Simulation summary

DFT (r2SCAN) gives Hf2Zr2S7Se (space group Cm) a formation energy of -1.8 eV per atom.

SevenNet-0+D3(BJ) (machine-learned potential) gives LaScAl2O6 (space group I-42m) (remark: without LO-TO splitting) a highest zone-center phonon frequency of 763 cm⁻¹.

PET-OMat-S (machine-learned potential) predicts that TiTa8AlC6 (space group P-6m2) (-3% uniaxial strain along [11-20]) has an energy relative to the unstrained cell of 13.14 meV/atom and a uniaxial stress, positive in tension of -11.12 GPa.

DFT (LDA) gives tantalum platinum sulfide (TaPtS4) (space group P2/m) a density of states within about 0.2 eV of the Fermi level of 0.575 states/eV per atom.

revPBE gives a freestanding sheet of lead selenide (PbSe) (+0.5% uniaxial strain in its plane, at right angles to a shortest lattice vector) (remark: doubtful) a hole mass (harmonic mean over directions) of 0.124 m_e.

rev-vdW-DF2 predicts that cadmium tin copper oxide (CdSn2CuO4) (space group P4mm) (remark: doubtful) has a density of states within about 0.2 eV of the Fermi level of 0.119 states/eV per atom.

DFT (PBEsol) gives calcium iron hafnium oxide (CaFe2HfO6) (space group R32) (at 3 GPa) a density of states within about 0.2 eV of the Fermi level of 0.511 states/eV per atom, a spin polarisation near the Fermi level of -58.62 % and a largest spin moment on one atom of 2.447 μB.

DFT (PBEsol) predicts that cadmium zinc aluminum oxide (CdZnAl4O8) (space group F-43m) has a mean electron effective mass of 0.32 electron masses.